We ran hybrid DFT (HSE06) on Li on Mg's site next to a vacancy of O in MgO (Fm-3m) (in its lowest form at each charge) (remark: the supercell may bias an open shell's anisotropy; not checked against measurements) and found that its lowest principal value of the elastic dipole (positive if it expands the crystal) (charge 0) is 0.2 eV, its middle principal value of the elastic dipole (positive if it expands the crystal) (charge 0) is 1.3 eV and its highest principal value of the elastic dipole (positive if it expands the crystal) (charge 0) is 1.3 eV.

We ran hybrid DFT (HSE06) on an Ar(i) center in β-silicon carbide (in the lowest-lying minimum on its diffusion path) (remark: not checked against measurements) and found that its lowest principal value of the elastic dipole (positive if it expands the crystal) (charge 0) is 11.6 eV, its middle principal value of the elastic dipole (positive if it expands the crystal) (charge 0) is 13.4 eV and its highest principal value of the elastic dipole (positive if it expands the crystal) (charge 0) is 57.2 eV.

We ran DFT (PBEsol) on interstitial Ti in wurtzite GaN (P63mc) (in the lowest form on its migration path) (remark: the supercell may bias an open shell's anisotropy; not checked against measurements) and found that its lowest principal value of the elastic dipole (positive if it expands the crystal) (charge +3, Fermi level at the valence band top) is 12.3 eV, its middle principal value of the elastic dipole (positive if it expands the crystal) (charge +3, Fermi level at the valence band top) is 23.7 eV and its highest principal value of the elastic dipole (positive if it expands the crystal) (charge +3, Fermi level at the valence band top) is 24.1 eV.

When a Co(Si) center in c-silicon (ground-state structure at each charge state q) is calculated with hybrid DFT (HSE06), the lowest principal value of the elastic dipole (positive if it expands the crystal) (charge 0) is -4.4 eV, the middle principal value of the elastic dipole (positive if it expands the crystal) (charge 0) is -4.4 eV and the highest principal value of the elastic dipole (positive if it expands the crystal) (charge 0) is 4.0 eV.

When a F(i) center in germanium-I (ground-state structure at each charge state q) is calculated with hybrid DFT (HSE06), the lowest principal value of the elastic dipole (positive if it expands the crystal) (charge +1, Fermi level at the valence band top) is 4.5 eV, the middle principal value of the elastic dipole (positive if it expands the crystal) (charge +1, Fermi level at the valence band top) is 4.6 eV and the highest principal value of the elastic dipole (positive if it expands the crystal) (charge +1, Fermi level at the valence band top) is 16.0 eV.

We ran DFT (r2SCAN) on the (V(Nb) + Ag(Nb)) complex in niobium metal (Nb) (Im-3m) (in the lowest-lying minimum on its diffusion path) (remark: a rival form or path lies close; the same calculation in PBEsol missed its lab check) and found that its lowest principal value of the elastic dipole (positive if it expands the crystal) is -10.1 eV, its middle principal value of the elastic dipole (positive if it expands the crystal) is -10.1 eV and its highest principal value of the elastic dipole (positive if it expands the crystal) is -7.7 eV.

We ran hybrid DFT (HSE06) on the (V(O) + Cl(O)) complex in α-aluminium oxide (R-3c) (in the lowest-lying minimum on its diffusion path) (remark: a rival form or path lies close; not checked against measurements) and found that its lowest principal value of the elastic dipole (positive if it expands the crystal) (charge +1, Fermi level at the valence band top) is 8.2 eV, its middle principal value of the elastic dipole (positive if it expands the crystal) (charge +1, Fermi level at the valence band top) is 11.9 eV and its highest principal value of the elastic dipole (positive if it expands the crystal) (charge +1, Fermi level at the valence band top) is 25.8 eV.

When the (V(O) + Mg(Hf)) complex in monoclinic hafnium dioxide (P2_1/c) (ground-state structure at each charge state q) is calculated with DFT (r2SCAN) (remark: the supercell may bias an open shell's anisotropy; not checked against measurements), the lowest principal value of the elastic dipole (positive if it expands the crystal) (charge -1, Fermi level at the valence band top) is -5.3 eV, the middle principal value of the elastic dipole (positive if it expands the crystal) (charge -1, Fermi level at the valence band top) is -2.6 eV and the highest principal value of the elastic dipole (positive if it expands the crystal) (charge -1, Fermi level at the valence band top) is 3.5 eV.

We ran DD-r2SCAN on a Na(Al) center in wurtzite aluminum nitride (ground-state structure at each charge state q) (remark: not checked against measurements) and found that its lowest principal value of the elastic dipole (positive if it expands the crystal) (charge 0) is 12.5 eV, its middle principal value of the elastic dipole (positive if it expands the crystal) (charge 0) is 13.5 eV and its highest principal value of the elastic dipole (positive if it expands the crystal) (charge 0) is 13.7 eV.

We ran DD-r2SCAN on a Mn(Sn) center in rutile stannic oxide (P4_2/mnm) (ground-state structure at each charge state q) (remark: the supercell may bias an open shell's anisotropy; not checked against measurements) and found that its lowest principal value of the elastic dipole (positive if it expands the crystal) (charge +1, Fermi level at the valence band top) is -13.1 eV, its middle principal value of the elastic dipole (positive if it expands the crystal) (charge +1, Fermi level at the valence band top) is -11.6 eV and its highest principal value of the elastic dipole (positive if it expands the crystal) (charge +1, Fermi level at the valence band top) is -5.9 eV.

We ran DFT (r2SCAN) on a C(i) center in rock salt titanium mononitride (Fm-3m) (in the lowest-lying minimum on its diffusion path) (remark: not checked against measurements) and found that its lowest principal value of the elastic dipole (positive if it expands the crystal) is 14.9 eV, its middle principal value of the elastic dipole (positive if it expands the crystal) is 23.9 eV and its highest principal value of the elastic dipole (positive if it expands the crystal) is 23.9 eV.

When a Pt(Ga) center in β-gallia (ground-state structure at each charge state q) is calculated with DFT (r2SCAN) (remark: not checked against measurements), the lowest principal value of the elastic dipole (positive if it expands the crystal) (charge -1, Fermi level at the valence band top) is 6.6 eV, the middle principal value of the elastic dipole (positive if it expands the crystal) (charge -1, Fermi level at the valence band top) is 9.6 eV and the highest principal value of the elastic dipole (positive if it expands the crystal) (charge -1, Fermi level at the valence band top) is 17.9 eV.

We ran DFT (r2SCAN) on the (V(O) + V(Hf)) complex in hafnon (hafnium orthosilicate) (ground-state structure at each charge state q) (remark: not checked against measurements) and found that its lowest principal value of the elastic dipole (positive if it expands the crystal) (charge -2, Fermi level at the valence band top) is 7.6 eV, its middle principal value of the elastic dipole (positive if it expands the crystal) (charge -2, Fermi level at the valence band top) is 10.8 eV and its highest principal value of the elastic dipole (positive if it expands the crystal) (charge -2, Fermi level at the valence band top) is 23.6 eV.

When Te on O's site in monoclinic ZrO2 (P21/c) (in its lowest form at each charge) is calculated with DD-r2SCAN (remark: not checked against measurements), the lowest principal value of the elastic dipole (positive if it expands the crystal) (charge 0) is 4.6 eV, the middle principal value of the elastic dipole (positive if it expands the crystal) (charge 0) is 17.9 eV and the highest principal value of the elastic dipole (positive if it expands the crystal) (charge 0) is 40.2 eV.

We ran DFT (r2SCAN) on Sn on Si's site in alpha-quartz SiO2 (P3221) (in its lowest form at each charge) (remark: not checked against measurements) and found that its lowest principal value of the elastic dipole (positive if it expands the crystal) (charge 0) is -0.1 eV, its middle principal value of the elastic dipole (positive if it expands the crystal) (charge 0) is 3.4 eV and its highest principal value of the elastic dipole (positive if it expands the crystal) (charge 0) is 6.2 eV.

We ran DD-r2SCAN on Si on In's site next to a vacancy of Ga in CuAu-I ordered InGaAs2 (P-4m2) (an ordered alloy, in its lowest form at each charge) (remark: not checked against measurements) and found that its lowest principal value of the elastic dipole (positive if it expands the crystal) (charge -2, Fermi level at the valence band top) is -13.4 eV, its middle principal value of the elastic dipole (positive if it expands the crystal) (charge -2, Fermi level at the valence band top) is -12.1 eV and its highest principal value of the elastic dipole (positive if it expands the crystal) (charge -2, Fermi level at the valence band top) is -9.4 eV.